First-principles data

NiZn3Zr4 in P4/mmm, tetragonal, (110) face, 6.9 Å thick film by HISS -> theoretical bandgap 0.0 eV